{"compound": "4H-SiC", "space_group": "P63mc", "system": "B on C's site, 4H polytype, charge 0, spin 1/2, on the quasi-cubic site of C, about C1 symmetry, nucleus: C with 4 Si at 1.87 to 1.89 Å, 3.07 Å from the atom with the most spin", "method": "HSE06", "isotropic ¹³C hyperfine coupling constant [MHz]": 3.14, "anisotropic ¹³C HFC A_aniso (A∥ = A_iso + 2A_aniso) [MHz]": 2.70, "spin-up minus spin-down electron count in the atom's Voronoi cell [electrons]": 0.024, "s-projected spin magnetization within the atom's PAW sphere [electrons]": 0.001, "PAW-sphere p spin population of the atom [electrons]": 0.014}
{"compound": "C", "space_group": "Fd-3m", "system": "B on C's site next to a vacancy of C, charge -1, spin 1, about C3v symmetry, nucleus: C with 4 C at 1.50 to 1.55 Å, 1.5 Å from the atom with the most spin, mean of 6 alike", "method": "HSE06", "isotropic ¹³C hyperfine coupling constant [MHz]": -6.97, "anisotropic ¹³C HFC A_aniso (A∥ = A_iso + 2A_aniso) [MHz]": 1.06, "spin-up minus spin-down electron count in the atom's Voronoi cell [electrons]": 0.003, "s-projected spin magnetization within the atom's PAW sphere [electrons]": -0.002, "PAW-sphere p spin population of the atom [electrons]": -0.008}